Simulation summary

We ran r2SCAN meta-GGA on the Ge_Si-P_Si associate in low quartz (SiO₂) (charge +1) (remark: such values missed their lab check) and found that its O 1s binding energy shift relative to defect-free bulk in the initial-state approximation (single atom 2.9 Å from the defect centre) is 1.20 eV, its Si 2p binding energy shift relative to defect-free bulk in the initial-state approximation (single atom 3.4 Å from the defect centre) is 1.31 eV, its Si 2p binding energy shift relative to defect-free bulk in the initial-state approximation (single atom 3.5 Å from the defect centre) is 0.71 eV, its Si 2p binding energy shift from the defect-free crystal in the initial-state approximation, for one atom 3.8 Å from the defect centre (lower value of 2 site types at this distance) is 0.69 eV, its initial-state chemical shift of the silicon 2p binding energy, referenced to the perfect lattice, for the atom with the higher value of 2 distinct kinds lying 3.8 Å from the centre of the defect is 1.29 eV and its Si 2p binding energy shift relative to defect-free bulk in the initial-state approximation (single atom 4.1 Å from the defect centre) is 1.27 eV.
When an O atom (neighbours Zn at 2.04 Å (which has 4 O), In at 2.11 Å (5 O), In at 2.19 Å (5 O), In at 2.33 Å (6 O)) in amorphous In-Zn mixed oxide with a molar In-to-Zn ratio of 1:2 (defect-free, quenched sample 2) is calculated with LAK ΔSCF on r2SCAN geometries (remark: not checked against measurements; a learned potential made the glass), the O 1s XPS binding energy shift vs. the mean over O atoms in the defect-free film is 0.04 eV.